- NaLi2LaP2 (sodium lithium lanthanum phosphide) [P-3m1], (11-20) face, d_slab = 8.6 Å: DFT-PBEsol surface formation energy 0.91 J m⁻²
- (11-20) Be1 Se2 Te1 Zn2 surface [P3m1], d_slab = 9.9 Å: DFT (LDA) (remark: doubtful: it includes the strain energy of another functional's geometry) surface formation energy 0.53 J m⁻²
- BaIr2BAs [I4mm], (100) surface, 11.9 Å film: MS-PBEl (remark: doubtful: it includes the strain energy of another functional's geometry) surface formation energy 1.21 J m⁻²
- (0001) intermetallic V2WMo2 surface [R-3m], d_slab = 17.7 Å: MS-B86bl (remark: doubtful: it includes the strain energy of another functional's geometry) surface formation energy 3.30 J m⁻²